Ir at the Hf position (IrHf) in monoclinic HfO2 (charge 0, spin 1/2, about C1 symmetry, nucleus: O with 1 Ir at 1.97 Å and 2 Hf at 2.07 to 2.09 Å, 1.97 Å from the atom with the most spin) was studied in HSE06, where its ¹⁷O Fermi contact term equals -2.36 MHz, its anisotropic ¹⁷O hyperfine coupling constant b (A∥ = a + 2b) equals -5.16 MHz, its e²qQ/h for ¹⁷O equals -5.67 MHz, its η equals 0.58, its local spin population from Voronoi analysis equals 0.021 electrons and its atomic p spin population ρp (PAW sphere) equals 0.012 electrons.
Within HISS, F at the O position neighboring an O vacancy (FO–VO) in quartz (SiO2) (P3221) (μ_tot(q = +3) = 0 μB, μ_tot(q = +2) = 1 μB, q = +3 in a metastable atomic configuration) (remark: one charge is never the lowest (negative U); the pair isn't bound at some charges; an unsure charge correction; the carrier changes its orbital on the way; one vibration describes it poorly; such barriers missed their lab check, and real ones can be far lower) is found to have a ΔEb for hole capture, q = +2 (classical, from potential energy curves along the configuration coordinate) of 0.12 eV and a Marcus activation energy for hole capture by the defect in charge state +2 of 0.15 eV.
Within r2SCAN, BP (F-43m) (shear plane (111), shear direction [11-2], remaining stresses zero) is found to have a normal strain εn across the shear plane at γ = 42% of 1.4 %, a normal strain εn across the shear plane at γ = 45.5% of 1.6 %, a normal strain εn across the shear plane at γ = 46.4% of 1.9 % and a normal strain εn across the shear plane at γ = 47.2% of 2.3 %.
Within r²SCAN+rVV10, a gain peak (mostly the O-H stretch of hydrogen-bonded OH bonded to Ga and In; the higher in wavenumber of 2 such) in the infrared difference spectrum (after less before, reacting groups only, field normal to the surface, 20 cm-1 line width) of the step O-H* + MoO2Cl2 → O-MoO2Cl* + HCl on amorphous InGaZnO4 with 6.9 OH per nm² (1.2 nm² cell) (remark: not checked against measurements; one small patch, and a learned potential made the glass; the product may have lower forms) is found to have an IR band strength gained per cell, quoted for a single line with the same peak height of 82 km/mol.
A free-standing 0.62 nm thick (110) film of OsSi (Pm-3m) (number of atomic layers N = 3) was studied in RPBE on rescaled r²SCAN geometries (remark: this method missed its lab check on elements' work functions), where its workfunction ϕ equals 4.89 eV.
Within DD-PBE0 on HSE06 geometries, Ga at the Al position neighboring the H interstitial (Ga(Al)–H(i)) in α-Al2O3 (R-3c) (charge 0, spin 1/2, about C3 symmetry, nucleus: Al with 6 O at 1.85 to 1.98 Å, 3.67 Å from the atom with the most spin, mean of 3 alike, the lower in isotropic coupling's size of 2 such) (remark: this charge is never the stable one) is found to have an e²qQ/h of ²⁷Al of 2.21 MHz and a local spin population from Voronoi analysis of 0.001 electrons.
Within r2SCAN, an O atom (bonded to 1 In and 2 Ga; 2.91 Å from the defect) (the lower in coupling of 2 such) at an O vacancy (charge +2; the missing O was bonded to 1 In and 2 Ga; nearest metals In at 1.9 Å, Ga at 2.0 Å, Ga at 2.6 Å, Ga at 2.7 Å and In at 3.3 Å) in amorphous In-Ga oxide (In:Ga = 1:5) (remark: such values missed their lab check; a learned potential made the glass; includes a lasting rearrangement of the glass; the sign means little, as η is near 1) is found to have a ¹⁷O quadrupolar coupling constant C_Q of 3.90 MHz and a quadrupole asymmetry parameter η of 0.99.
the gas-phase abstraction reaction (EtCp)Rh(CO)2 + CH3 → Rh(cyclo[C(CH2CH2)CHCHCHCH])(CO)2 + CH4 was studied in ωB97M-V//ωB97X-D3(BJ), where its Eckart-barrier tunneling enhancement factor at the highest saddle point at 100 °C equals 15, its Eckart-barrier tunneling enhancement factor at the highest saddle point at 200 °C equals 4.7, its Eckart-barrier tunneling enhancement factor at the highest saddle point at 300 °C equals 2.7 and its Eckart-barrier tunneling enhancement factor at the highest saddle point at 400 °C equals 2.1.